DFT results

TM gives V(Sn)^{0} (next to 4 Ge) in ordered Sn0.4Ge0.3Si0.3 (Cm, monoclinic) (30-atom supercell, referenced to the pure elements) (remark: doubtful: it includes the strain energy of another functional's geometry) a defect formation energy of 0.23 eV.
r²SCAN+SOC predicts that V(Sn)^{0} (site 1 of 3) in Rh6BSn4 (P6_3/mmc, hexagonal) (44-atom supercell, referenced to the pure elements) (remark: doubtful: it includes the strain energy of another functional's geometry) has a defect formation energy of 3.52 eV.
r²SCAN+SOC gives the (010) face of Ca2AuGa (Amm2, orthorhombic) (slab thickness = 8.2 Å) a specific surface energy of 0.78 J/m^2.
TM gives V(As)^{0} (next to 4 In) in In4Ga2P3As3 (P-4m2, tetragonal) (24-atom supercell, referenced to the pure elements) (remark: doubtful: it includes the strain energy of another functional's geometry) a defect formation energy of 2.46 eV.
MACE-MPA-0 (machine-learned potential) predicts that TaNbRu (Fmm2, orthorhombic) has a Debye temperature ΘD from the average sound velocity of 310.3 K.
TM predicts that V(Au)^{0} in YAuGa6 (P4/mmm, tetragonal) (cell size N_atoms = 32) has a density of states within about 0.4 eV of the Fermi energy of 0.284 states/eV per atom.
PBEsol predicts that the (10-11) face of PdCu2Sn4 (R-3m, rhombohedral) (slab thickness = 3.7 Å) has a density of states within about 0.2 eV of the Fermi energy of 0.426 states/eV per atom.
LDA gives V(Y)^{0} (site 3 of 3) in LaY3O6 (R3, rhombohedral) (70-atom supercell, referenced to the pure elements) (remark: doubtful: it includes the strain energy of another functional's geometry) a defect formation energy of 13.89 eV.
vdW-DF2 predicts that Mg2Rh6C (Fm-3m, cubic) has a density of states within about 0.2 eV of the Fermi energy of 0.735 states/eV per atom.
PBEsol predicts that the (010) face of Cu2O3 (Fdd2, orthorhombic) (slab thickness = 8.9 Å) has a vacuum work function of 6.68 eV.
PBEsol gives Hf5IrGa2 (Fmmm, orthorhombic) a density of states within about 0.4 eV of the Fermi energy of 1.003 states/eV per atom.
r2SCAN gives ScSi (P2_1/m, monoclinic) a volume of 18.1 Å³/atom.
PBEsol predicts that Ca(Mg)^{0} in Ca4Mg3H14 (P-62m, hexagonal) (63-atom supercell, referenced to the pure elements) has a defect formation energy of -0.44 eV.
HSEsol gives Sb(S) (site 1 of 2) in SrGa2S4 (Cccm, orthorhombic) (substitution level 1/32) a calculated largest gap near EF of 1.633 eV, a calculated HOMO-LUMO energy gap ΔEHL of 1.274 eV, a net magnetic moment of the simulation cell (spin only) of 1 Bohr magnetons and a highest spin magnetic moment among all atomic sites of 0.493 Bohr magnetons. Measurements on undoped SrGa2S4 (orthorhombic, Fddd) find a band gap of 4.4 eV.
HISS predicts that the (110) face of Sr2MgSn (Fm-3m, cubic) (slab thickness = 8.5 Å) (remark: doubtful: it includes the strain energy of another functional's geometry) has a specific surface energy of 0.58 J/m^2.
optB88-vdW predicts that the (101) face of Ag2TeI4 (I4/m, tetragonal) (slab thickness = 11.0 Å) (remark: doubtful: it includes the strain energy of another functional's geometry) has a specific surface energy of 0.18 J/m^2.
HSE06 gives Ca(Sr) in Sr2Cu3O5 (Cmmm, orthorhombic) (substitution level 1/8) (remark: doubtful: it includes the strain energy of another functional's geometry) a substitutional energy of -0.07 eV.
mBEEF predicts that Al(Zn)^{0} in Ca4ZnAl (P4/mmm, tetragonal) (24-atom supercell, referenced to the pure elements) (remark: doubtful: it includes the strain energy of another functional's geometry) has a defect formation energy of 0.14 eV.
HSE06 gives the (100) face of Np (P4/nmm, tetragonal) (slab thickness = 11.4 Å) a calculated band-gap energy of 0.00 eV. In experiments on bulk Np (β, P4/nmm), the band gap is 0 eV (metallic, no gap).
MEAM (force field) gives the (0001) surface of Fe5Al2 (R-3m) (11.6 Å film) a specific surface energy of 1.83 J/m^2.
PBEsol predicts that V(O)^{0} (site 1 of 2) in Zr8CO3 (C2/m, monoclinic) (36-atom supercell, referenced to the pure elements) has a defect formation energy of 5.51 eV.
r2SCAN gives the (110) face of KO (Cmce, orthorhombic) (slab thickness = 4.8 Å) an EA of 0.54 eV.
HISS predicts that the (100) face of GaB2P3 (Imm2, orthorhombic) (slab thickness = 8.4 Å) has a calculated band-gap energy of 1.79 eV.
PBEsol gives Ir2Co3 (P-6m2, hexagonal) a density of states within about 0.4 eV of the Fermi energy of 1.251 states/eV per atom, a spin polarization near the Fermi level of -2.28 % and a highest spin magnetic moment among all atomic sites of 1.740 Bohr magnetons.
LDA gives bixbyite In2O3 (remark: doubtful: it includes the strain energy of another functional's geometry) a ΔEf of -1.95 eV/atom. Experimentally, it has a formation enthalpy of -925.79 kJ/mol (cubic, 298.15 K).
PBEsol gives the (010) face of VW2Si6 (Immm, orthorhombic) (slab thickness = 11.7 Å) a mean nearest-neighbour (NN) spacing of 2.535 Å, a height difference between the highest and lowest nuclei in the film of 10.30 Å and a closest atom–atom distance of 2.465 Å.
HISS gives the (001) face of Ta3WRu2 (Imma, orthorhombic) (slab thickness = 20.1 Å) (remark: doubtful: it includes the strain energy of another functional's geometry) a specific surface energy of 3.38 J/m^2.
r2SCAN predicts that the (100) face of MgZrSb (P4/nmm, tetragonal) (slab thickness = 10.8 Å) has a specific surface energy of 1.20 J/m^2.
PET-OMAD-S (machine-learned potential) predicts that Cd(Zn) in AgZn4In (F-43m, cubic) (substitution level 1/16) has a substitutional energy of 0.29 eV.
r2SCAN predicts that In(Si) (site 1 of 2) in kyanite (Al2SiO5) (P-1, triclinic) (substitution level 1/4) has a net magnetic moment of the simulation cell (spin only) of 1 Bohr magnetons and a highest spin magnetic moment among all atomic sites of 0.409 Bohr magnetons.
HISS predicts that the (100) face of Cu2Ge3O8 (C2/m, monoclinic) (slab thickness = 9.6 Å) (remark: not the ground state) has a total magnetic moment per atom of 0.15 μB/atom.
LDA gives the (11-20) surface of Sc2Pd3Sn2 (R3m) (6.8 Å film) a vacuum work function of 3.96 eV.